| formula | space group | case | method | remark | result |
|---|---|---|---|---|---|
| ScAu4 | I4/m | r2SCAN structure | r2SCAN + Boltzmann transport with a constant mean free path | this method missed its lab check | effective carrier density derived from the magnitude of the averaged Hall coefficient at 295 K 2.24 ×10²² cm⁻³; Hall mobility at 295 K divided by the mean free path in nm 1.67 cm² V⁻¹ s⁻¹ |
| α-Al₂O₃ | - | Al-site Hf (Hf_Al), neutral, 1 unpaired electron, 1e20 defects/cm³ | PBEsol (partly with r2SCAN force constants) + T-matrix and Boltzmann transport | the same calculation in r2SCAN missed its lab check; leaves out scattering by the defect's spin or reorientation; the force constants are rough; sensitive to a small gap between the defect's levels | mean inverse phonon lifetime at 2 THz from the defect mass difference alone 4.6 ns⁻¹; mean inverse phonon lifetime at 3 THz from the defect mass difference alone 77 ns⁻¹; mean inverse phonon lifetime at 4 THz from the defect mass difference alone 510 ns⁻¹; mean inverse phonon lifetime at 6 THz from the defect mass difference alone 78 ns⁻¹; mean inverse phonon lifetime at 8 THz from the defect mass difference alone 67 ns⁻¹; mean inverse phonon lifetime at 12 THz from the defect mass difference alone 39 ns⁻¹ |
| amorphous In-Ga-Zn-O (In:Ga:Zn = 3:1:1) | - | In atom (bonded to 5 O and 1 H; to 6 O without the defect; 2.01 Å from the defect) at an O vacancy holding one H (charge -1; as H on metal; the missing O was bonded to 2 In and 1 Zn; nearest metals In at 1.6 Å, In at 2.1 Å, In at 2.2 Å, Zn at 2.6 Å and Zn at 3.1 Å) | LAK on r2SCAN geometries | such values missed their lab check, which had only other elements; a learned potential made the glass; it may ionize in a larger cell; metals trap two of the electrons, and in HSE06 such forms are almost never as stable as charge +1 | ¹¹⁵In nuclear quadrupole coupling constant (C_Q) -170 MHz |
| RhAl | Pm-3m | free-standing 0.95 nm diameter [100] nanowire, 16 atoms per repeat, as Al8Rh8 | r²SCAN | not checked against measurements | formation energy per atom relative to the parent bulk crystal at 0 K 0.814 eV per atom; (E − E_bulk)/A at 0 K (A the nominal surface area) 2.35 J/m^2 |
| Cu₂O(100) with 5.6 bridging OH/nm² (model of native copper oxide) | - | H2O adsorbed on a full inhibitor layer of (dimethylamino)trimethylsilane (bound by SiMe3(NMe2) + H* → SiC3H9* + C2H7N; 2.8 per nm²), 1.43 nm² cell | r2SCAN+rVV10 | - | adsorption-induced dipole moment per cell, positive if its positive end points away from the surface 0.09 e Å; zero-point vibrational energy correction to E_ads 0.11 eV; adsorption entropy from harmonic vibrational frequencies at 250 °C and 1 bar -151 J/(mol K) |
| V_O containing one H in amorphous In_2Ga_3Zn_1O_x | - | - | r²SCAN | a learned potential made the glass; not checked against measurements; the RPA puts such levels lower in energy; some of its traps are shallow in r2SCAN, and may ionise in a larger cell | σ of ε(+1/-1) over sites 0.29 eV; σ[ε(+1/-1)] over sites, any downhill hops included for each charge state 0.26 eV |
| amorphous In-Zn oxide (In:Zn = 1:1) | - | In atom (neighbours O at 2.04, 2.05, 2.06 and 2.20 Å; nearest metal In at 3.05 Å; 2.26 Å from the defect) at an O vacancy (charge +1; the missing O was bonded to 4 In; nearest metals In at 2.1 Å, In at 2.3 Å, In at 2.4 Å, In at 2.4 Å and Zn at 3.3 Å) | r²SCAN | a learned potential made the glass; it may ionize in a larger cell; this form is never the stable one in HSE06 | l = 0 component of the spin population in the atom's PAW augmentation sphere 0.018 electrons; p-orbital spin population in the atom's PAW sphere 0.014 electrons; atomic d spin population ρd within the PAW radius 0.006 electrons |
| CH₃CNC* → CH₂CNC* + H* on Ru(101̄5) | - | - | rev-vdW-DF2 | not checked against measurements | surface reaction energy ΔE, each adsorbate in its own cell -0.08 eV |
| amorphous In-Ga-Zn-O (In:Ga:Zn = 1:3:2) | - | Ga atom (bonded to 4 O; 3.58 Å from the defect) at an O vacancy holding two H (charge 0; as two H on metals; the missing O was bonded to 2 Ga and 1 Zn; nearest metals Ga at 1.7 Å, Zn at 2.0 Å, Ga at 2.0 Å, Ga at 3.1 Å and In at 3.4 Å) | r²SCAN | such values missed their lab check; a learned potential made the glass | NQCC C_Q for Ga-71 15.5 MHz; EFG asymmetry parameter η 0.38 |
| gaseous Nb(NH2)⁻ | - | quartet, anion of: amidoniobium | ωB97X-D3(BJ) | - | ω_1 (harmonic, 6 modes in ascending order) 387 cm^-1; ω_2 (harmonic, 6 modes in ascending order) 491 cm^-1; ω_3 (harmonic, 6 modes in ascending order) 584 cm^-1; ω_4 (harmonic, 6 modes in ascending order) 1543 cm^-1; ω_5 (harmonic, 6 modes in ascending order) 3501 cm^-1; ω_6 (harmonic, 6 modes in ascending order) 3590 cm^-1 |
| NH3 adsorbed on Cu(100), with half a layer of Cl in fourfold hollows (c(2×2)) | - | coverage 0.99 per nm², intact | vdW-DF2 | not checked against measurements | adsorption energy E_ads (negative = exothermic) -0.19 eV |
| gas-phase dissociation Si(nPr)F2⁺ → Si(nPr)F⁺ + F | - | - | ωB97M-V//ωB97X-D3(BJ) | not checked against measurements | dissociation energy (T = 0 K) 6.32 eV |
| 2H-WS2 (P63/mmc) with Cl on 2.08% of the S sites (7.7×10²⁰ cm⁻³) | - | bulk layered crystal, periodic array of neutral dopants, at the undoped r2SCAN+rVV10 lattice, no spin-orbit coupling | r2SCAN on r2SCAN+rVV10 geometries | not checked against measurements | energy of the conduction valley at 0.25 of the way from K to H relative to the band edge (undoped host) 0.168 eV; change on doping in the energy of the conduction valley at 0.25 of the way from K to H relative to the band edge 0.093 eV |
| regular Si-O bond near the interface of HfO2/SiO2 on Si0.75Ge0.25(001) strained to Si | - | 0.5 Å into the amorphous SiO2 from interface 1, the upper (001) face of Si0.75Ge0.25 against SiO2, total charge 0, reaction: Si-O + NH3 → Si-NH2 + H-O | HSE | one path at one site in one model; may include a change elsewhere in the stack; the products have a lower arrangement; not checked against measurements | activation energy for the reverse reaction, Ea,r 0.60 eV; reaction energy 2.49 eV |
| Nb | Im3̄m | isolated [110] wire in vacuum, 0.45 nm in diameter,, 4 atoms per repeat | RPBE on rescaled r2SCAN geometries | run without spin, though it may be magnetic | N(EF) 1.93 states/(eV atom) |
| TiO₂ in the α-PbO₂ structure with 2 Ti replaced by B and 1 oxygen vacancy in a cell of 12 formula units | - | lowest arrangement found, stress-free, space group P1 | r2SCAN+rVV10 | not checked against measurements; the α-PbO2-type cell's phonons weren't tested | average Ti bond length 1.922 angstrom; effective number of neighbours coordinating titanium 5.2; average B bond length 1.386 angstrom; effective number of neighbours coordinating boron 3 |
| clean Si0.25Ge0.75(001)-2×1 | - | band of the Si-H stretch of SiH3 bonded to Si (one mode per cell) at the reacting site after the step SiH4(g) → SiH3* + H* (at the two atoms of one dimer (bare Si and bare Si)), 2.5 nm² cell | rev-vdW-DF2 | the product may have lower forms | average interatomic distance in the bonds that stretch 1.498 angstrom |
| interstitially incorporated C close to where the SiO₂ film meets the 4H-SiC(112̄0) substrate | - | 0.9 Å into the amorphous SiO2 from interface 1, bonded to 1 C + 1 O at charge +2, bonded to 1 O at charge -2, Fermi level at the VBM of 4H-SiC, against graphite | HISS | one site in one model; not checked against measurements | E_form(q = +2) -0.14 eV |
| aqueous cleavage of the Si-O bond of Si(OH)2-O in the ring Si(OH)2O(SiH2O)3 (a cluster model of SiO2) by H3PO4 | - | 3 further explicit waters, etchant at 1 mol/L, associative path | r2SCAN-D4/SMD//B3LYP-D4 | this method missed its lab check | free energy of the pre-reaction complex with respect to the isolated reactants at 25 °C 18.7 kJ/mol; Gibbs free energy of the first transition state (Si-O bond formation) relative to the separated reactants at 25 °C 54.9 kJ/mol; ΔG for forming the first intermediate, an adduct, from the separate reactants at 25 °C 45.1 kJ/mol; Gibbs free energy of the second transition state (H transfer) relative to the separated reactants at 25 °C 67.6 kJ/mol; ΔG(separated reactants → adduct Int2) at 25 °C 62.4 kJ/mol; ΔG of the product complex vs. separated reactants (25 °C) 21.5 kJ/mol |
| a-HfO₂ functionalized with OH at 6.7 groups/nm² | - | F atom (bonded to Si, and to Hf of the surface) of intact adsorbed SiF4, coverage 0.84 per nm² | r2SCAN on r2SCAN+rVV10 geometries | one small patch, and a learned potential made the glass | net Bader charge of the fluorine atom in the ground state -0.82 e; final-state partial charge on F from Bader analysis, including the charge of the core hole -0.04 e; extra electrons in the adsorbate's Bader volumes with the core hole relative to the ground state (overestimate of charge transfer) 0.18 |
| CO on dehydrated amorphous SiO₂ with strained, exposed Si and 1.4 free OH/nm² | - | coverage 0.69 per nm², reacted: its C on 1 O and 1 Si, inserted into a surface bond, and in the surface 1 Si-O bond opened | RPBE-D3//r2SCAN+rVV10 | the same calculation in r2SCAN+rVV10 missed its lab check; one small patch, and a learned potential made the glass; the surface is metastable, as it has a lower form; other products may be lower | reactive adsorption energy from the gas (negative if exothermic) -0.57 eV |
| 2H-AlN | - | O–Hf complex (O_N–Hf_Al), in its lowest form at each charge | HSE | not checked against measurements | (0/-1) charge transition level above the VBM at -1.5% hydrostatic volume change 4.875 eV; (0/-1) charge transition level above the VBM at +1.5% hydrostatic volume change 4.836 eV; ε(0/-1) − E_VBM at -2% biaxial (001) strain 5.104 eV; ε(0/-1) − E_VBM at +2% biaxial (001) strain 4.599 eV; thermodynamic transition level (0/-1) relative to the valence band maximum, uniaxial stress along [100] giving -1% strain, energetically preferred orientation 4.899 eV; thermodynamic transition level (0/-1) relative to the valence band maximum, uniaxial stress along [100] giving +1% strain, energetically preferred orientation 4.795 eV |
| otherwise clean Si(001)-2×1, with its top two layers of Ge | - | reaction Cl* + H* → HCl(g) (recombinative desorption) at neighbouring atoms of two dimers in one row (Ge-Cl and Ge-H), 2.36 nm² cell | RPBE//r2SCAN+rVV10 | r2SCAN+rVV10 missed its lab check on barriers; a state with two lone dangling bonds may have a lower, spin-polarized form | forward activation energy 1.07 eV; effective energy barrier including the desorption step (largest climb from any state to any later state) 1.07 eV |
| Al(CH3CH(CH2)CH3)3 adsorbed on Al/Ni-terminated NiAl(110) precovered with 7.3 CO per nm² | - | 1.64 nm² cell | rev-vdW-DF2 | a rough estimate, and no saddle | E_barrier for adlayer penetration, from the gas phase 0.27 eV |
| VOCl₃ + SiH₄ → VH(SiH₃O)Cl₃ (addition, gas phase) | - | - | ωB97X-D3(BJ) | - | S(products) − S(reactants) at 298 K and 1 bar -122.0 J/(mol K); reaction zero-point energy change ΔE_ZPE 7.6 kJ/mol |
| diamond cubic Si | Fd3̄m | As–vacancy pair (E center) (V_Si–As_Si), in its lowest form at each charge | DD-r2SCAN | the spin is unsure | (0/−) acceptor level above the valence band 0.81 eV; linear pressure coefficient of ε(0/-1) − E_VBM -45 meV/GPa; shift per unit pressure of the (0/-1) trap depth measured from the conduction band edge, EC − ET 28 meV/GPa |
| zinc-blende AlAs | F4̄3m | As-site F (F_As), neutral, F relaxed off the site, like an interstitial beside a vacancy, 1e20 defects/cm³ | PBEsol (partly with r2SCAN force constants) + T-matrix and Boltzmann transport | the same calculation in r2SCAN missed its lab check | κL (300 K, defect mass perturbation only) 48.7 W/(m·K); lattice thermal conductivity κL at 300 K including only the force-constant perturbation of the defect 22.1 W/(m·K) |
| amorphous In-Ga-Zn-O (In:Ga:Zn = 1:1:4) | - | Ga atom (bonded to 4 O; 3.66 Å from the defect) at an O vacancy holding one H (charge +1; as H on metal; the missing O was bonded to 4 Zn; nearest metals Zn at 2.1 Å, Zn at 2.3 Å, Zn at 2.4 Å, Zn at 2.6 Å and Zn at 3.3 Å) | HSE06 on r2SCAN geometries | such values missed their lab check; a learned potential made the glass; includes a lasting rearrangement of the glass | NQCC C_Q for Ga-71 25.4 MHz |
| pristine Ti(0001) surface | - | etch step CHF3(g) → CHF (on 3 Ti) + 2 F (each on 3 Ti) (CHF3 breaking its C-F bond), 1.19 nm² cell | r2SCAN+rVV10 | not checked against measurements; r2SCAN+rVV10's magnetism here may be an artefact | binding energy of the reactant on the surface before reaction (negative if bound) -0.19 eV; energy of the product relative to the separated reactants -6.89 eV |
| gaseous RhCl2(NH2) | - | name: amidodichlororhodium | ωB97M-V without VV10//ωB97X-D3(BJ) | a ground state's spin is unsure | total dipole moment 4.53 D |
| W adatom on free-standing monolayer 2H-MoTe₂ | - | - | HSE | a charge is only barely stable | stable defect charge q (EF = midgap) 0.00 e; stable charge state, max. 1 e; most negative stable charge state -1 e |
| 5-atom Rh cluster on the Rh(111) surface | - | unreacted with the surface | r2SCAN+rVV10 | this method missed its lab check; the program warned about an electronic state; the slab's magnetism may be an artefact; its magnetic state differs between methods | energy of the heaped or upright form less the flat-lying form 0.95 eV |